First-principles data

Crystal	Space group	Case	Method	Result
(100)-oriented V2ZrCaO8 surface	I-4m2	3.5 Å film	r2SCAN	surface energy 0.70 J/m2
(10-10)-oriented Zn6Se5Te surface	P31m	18.1 Å film	PBEsol	surface energy 0.36 J/m2
ordered Cd0.25Zn0.75Se	Cm	zinc-site aluminum (AlZn) (site 1 of 3), 1 in 12	r²SCAN+D4	substitution energy 1.13 eV
Ti2La2SiO9	C2/m	lanthanum-site hafnium (HfLa) (19-fold site), 1 in 4	HSE06	computed widest gap near the Fermi level 3.509 eV; computed gap between filled and empty levels 0.000 eV